Calculated properties

crystal	symmetry	functional	volume per atom [Å^3/atom]
rhombohedral KRb2Cu3P2 (potassium rubidium copper phosphide)	R-3m	PET-MAD-S 1.6 (machine-learned potential)	25.4